First-principles data

We ran r2SCAN + transition-state theory with r2SCAN vibrations on Al vacancy in Al4Ca (space group I4/mmm) (remark: this method missed its lab check on diffusion in compounds; the barrier is too low for transition-state theory) and found that its log10 of the defect diffusivity in the basal plane in cm²/s at 300 °C is -4.2.
When the Cu vacancy on Al/Cu-terminated C2/m CuAl(001) (ideal cut, lowest-energy termination, cell with β = 125°) is calculated with RPBE + transition-state theory with r2SCAN vibrations (remark: the same calculation in r2SCAN missed its lab check on pure metals' adatoms; a lower path may exist), the log10 D_defect (cm²/s) at 300 °C, ⊥ [0-10] is -13.1, the decimal logarithm of the thickness-weighted surface mass diffusivity δD in cm³/s at 100 °C, across [0-10], in the stoichiometric crystal is -30.6, the decimal logarithm of the thickness-weighted surface mass diffusivity δD in cm³/s at 300 °C, across [0-10], in the stoichiometric crystal is -22.6 and the decimal logarithm of the thickness-weighted surface mass diffusivity δD in cm³/s at 400 °C, across [0-10], in the stoichiometric crystal is -20.4.
We ran PBEsol + transition-state theory with r2SCAN vibrations on V_Pd-V_Si divacancy in Pd2Si (space group P-62m) (remark: the same calculation in r2SCAN missed its lab check on diffusion in compounds; the vibrations may not be converged with the k-points; a lower path may exist; may depend on the cell's size; the crystal distorts easily, so it may depend on the cell; may be far off, as the crystal is nearly unstable) and found that its log10 of the defect diffusivity in the basal plane in cm²/s at 300 °C is -9.9.
We ran r2SCAN + transition-state theory with r2SCAN vibrations on the Pt adatom on Al/Pt-terminated fluorite PtAl2(110) (unreconstructed surface) (remark: this method missed its lab check on pure metals' adatoms; this ideal face wouldn't be stable in equilibrium) and found that its log10 D of the defect itself, not weighted by its concentration, in cm²/s at 300 °C along [-110] is -20.3.
We ran r2SCAN + transition-state theory with r2SCAN vibrations on the Ca vacancy on Ca-terminated CrB-type CaSi(010) (ideal cut, lowest-energy termination) (remark: this method missed its lab check on pure metals' adatoms; uses lower magnetic states in which it wasn't relaxed) and found that its log10 D of the defect itself, not weighted by its concentration, in cm²/s at 300 °C along [001] is -13.8, its log10 of the surface-layer thickness–diffusivity product for mass transport (δD, cm^3 s^-1), 100 °C, along [001], at exact stoichiometry is -39.4, its log10 of the surface-layer thickness–diffusivity product for mass transport (δD, cm^3 s^-1), 300 °C, along [001], at exact stoichiometry is -28.9 and its log10 of the surface-layer thickness–diffusivity product for mass transport (δD, cm^3 s^-1), 400 °C, along [001], at exact stoichiometry is -26.0.
When Al vacancy in Al3Y (space group P63/mmc) is calculated with PBEsol + transition-state theory with r2SCAN vibrations (remark: the same calculation in r2SCAN missed its lab check on diffusion in compounds), the log₁₀ of the defect's own diffusivity parallel to c (cm²/s, not multiplied by defect concentration) at 300 °C is -9.1.
We ran PBEsol + transition-state theory with r2SCAN vibrations on the silicon adatom on the mixed osmium–silicon termination of CsCl-type OsSi(110) (unreconstructed surface) (remark: the same calculation in r2SCAN missed its lab check on pure metals' adatoms; this ideal face wouldn't be stable in equilibrium) and found that its log10 D_defect (cm²/s) at 300 °C, ⊥ [001] is -6.8, its decimal logarithm of the thickness-weighted surface mass diffusivity δD in cm³/s at 100 °C, across [001], in the stoichiometric crystal is -20.2, its decimal logarithm of the thickness-weighted surface mass diffusivity δD in cm³/s at 300 °C, across [001], in the stoichiometric crystal is -16.9 and its decimal logarithm of the thickness-weighted surface mass diffusivity δD in cm³/s at 400 °C, across [001], in the stoichiometric crystal is -16.0.
We ran r2SCAN + transition-state theory with r2SCAN vibrations on the Zr vacancy on Al-terminated L12 Al3Zr(110) (ideal bulk truncation, energetically most favorable termination) (remark: this method missed its lab check on pure metals' adatoms; a lower path may exist) and found that its log10 D of the defect itself, not weighted by its concentration, in cm²/s at 300 °C along [001] is -26.3, its log10 of the surface-layer thickness–diffusivity product for mass transport (δD, cm^3 s^-1), 100 °C, along [001], at exact stoichiometry is -65.5, its log10 of the surface-layer thickness–diffusivity product for mass transport (δD, cm^3 s^-1), 300 °C, along [001], at exact stoichiometry is -45.2 and its log10 of the surface-layer thickness–diffusivity product for mass transport (δD, cm^3 s^-1), 400 °C, along [001], at exact stoichiometry is -39.5.